DFT results

ordered Hf$_{0.5}$Zr$_{0.5}$O$_{2}$ [No. 65], hafnium-site yttrium by r²SCAN => d$_{NN}$(Y–O) at q = 0 2.18 Å, magnitude of the Y displacement from its lattice site for defect charge 0 0.13 Å
ordered PbZr$_{0.5}$Ti$_{0.5}$O$_{3}$ [No. 160], zirconium-site yttrium by r²SCAN (remark: this charge state isn't settled) => d$_{NN}$(Y–O) at q = +1 2.11 Å, magnitude of the Y displacement from its lattice site for defect charge +1 0.29 Å, d$_{NN}$(Y–O) at q = -1 2.13 Å, magnitude of the Y displacement from its lattice site for defect charge -1 0.16 Å
B-Ta2O5 [C2/c], Y on Ta's site by DD-RSH-CAM => d$_{NN}$(Y–O) at q = 0 2.07 Å, magnitude of the Y displacement from its lattice site for defect charge 0 0.33 Å, d$_{NN}$(Y–O) at q = -1 2.11 Å, magnitude of the Y displacement from its lattice site for defect charge -1 0.18 Å, d$_{NN}$(Y–O) at q = -2 2.09 Å, magnitude of the Y displacement from its lattice site for defect charge -2 0.09 Å
alpha-quartz SiO2 [P3221], Y on Si's site by DD-RSH-CAM (remark: this charge state isn't settled) => d$_{NN}$(Y–O) at q = +2 2.02 Å, magnitude of the Y displacement from its lattice site for defect charge +2 1.80 Å
α-tin monoxide, tin-site yttrium by DD-RSH-CAM => d$_{NN}$(Y–O) at q = +1 2.19 Å, magnitude of the Y displacement from its lattice site for defect charge +1 0.06 Å
ZrSiO4 [I41/amd], Y on Si's site by HSE06 (remark: this charge state isn't settled) => d$_{NN}$(Y–O) at q = +3 2.00 Å, magnitude of the Y displacement from its lattice site for defect charge +3 1.57 Å, d$_{NN}$(Y–O) at q = +2 2.04 Å, magnitude of the Y displacement from its lattice site for defect charge +2 1.35 Å, d$_{NN}$(Y–O) at q = -1 2.00 Å, magnitude of the Y displacement from its lattice site for defect charge -1 0.02 Å
ZnInGaO4 [R3m], Y on In's site by DD-RSH-CAM => d$_{NN}$(Y–O) at q = +2 2.15 Å, magnitude of the Y displacement from its lattice site for defect charge +2 0.38 Å, d$_{NN}$(Y–O) at q = +1 2.24 Å, magnitude of the Y displacement from its lattice site for defect charge +1 0.12 Å, d$_{NN}$(Y–O) at q = 0 2.24 Å, magnitude of the Y displacement from its lattice site for defect charge 0 0.13 Å